[r²SCAN+rVV10 with HSE06 band edges] Ba3ThSe5S2 (Imm2), N on S's site, in the growth that favours it most: E_f(q = +1, EF = E_VBM) = 3.06 eV, E_f(q = 0, EF = E_VBM) = 3.20 eV, E_f(q = -1, EF = E_VBM) = 4.30 eV